Calculated properties

Formula, Symmetry, Case, Functional, Result
CaScInCl6, P-31c, -, r2SCAN+rVV10, electron density of states mass 5.1 m_e; effective density of conduction states at 300 K 2.9e+20 per cm³; distance to the next conduction band 0.00 eV; hole mass 0.93 m_e; hole density of states mass 0.89 m_e; effective density of valence states at 300 K 2.1e+19 per cm³
MnFeSiO4, Pnma, -, r2SCAN+U, mean spins with what they induce (Mn) 5 μB; mean spins with what they induce (Fe) 4 μB
Ti2MoAu, "P4/mmm, No. 123", -, r²SCAN, colour CIELAB (L*) 81; colour CIELAB (a*) -2; colour CIELAB (b*) 4; colour CIELAB (C*) 4
Rb2LaHgF8, P-1, -, r²SCAN, mean Bader basin volume (Rb) 24.8 Å³; mean Bader basin volume (La) 18.6 Å³; mean Bader basin volume (Hg) 16.7 Å³; mean Bader basin volume (F) 15.4 Å³
sodium tetrafluoroantimonate (NaSbF4), "P2_1/c, No. 14", 121Sb nuclear gamma resonance (NGR) spectrum, r2SCAN+rVV10, isomer shift against InSb (Sb) -5.69 mm/s; quadrupole coupling (Sb) 14.57 mm/s; field gradient Vzz (Sb) -33.2 ×10²¹ V/m²; field gradient's asymmetry (Sb) 0.33
MnFe3P2, "Pmc2_1, No. 26", -, r²SCAN, field gradient Vzz (Mn) 1.67 ×10²¹ V/m²; field gradient's asymmetry (Mn) 0.92; quadrupole coupling size (Mn) 13.4 MHz; highest NQR line (Mn) 3.58 MHz
HfTcCoSn, "F-43m, No. 216", 119Sn nuclear gamma resonance (NGR) spectrum, r²SCAN, isomer shift against CaSnO3 or SnO2 (Sn) 1.20 mm/s; quadrupole splitting (Sn) 0.00 mm/s; field gradient Vzz (Sn) -0.054 ×10²¹ V/m²; field gradient's asymmetry (Sn) 0.00
NbW2Mo5, "I4/mmm, No. 139", -, r²SCAN, elastic constant (C11) 487 GPa; elastic constant (C12) 166 GPa; elastic constant (C13) 165 GPa; elastic constant (C33) 486 GPa; elastic constant (C44) 106 GPa; elastic constant (C66) 107 GPa
C16H11BrI2Te, "P-1, No. 2", -, r2SCAN+rVV10, volume 14 Å³ per atom
AgCrHfS4, "Imma, No. 74", -, r²SCAN, magnetic moment 0.0 μB per atom
La2Ir4ZnSn3, P-4m2, -, r²SCAN, nearest neighbours (Ir–Sn) 2.61 Å; nearest neighbours (Ir–Zn) 2.63 Å; nearest neighbours (La–Ir) 3.35 Å
Pu2Br4Cl, R-3m, -, r2SCAN+rVV10, volume 32 Å³ per atom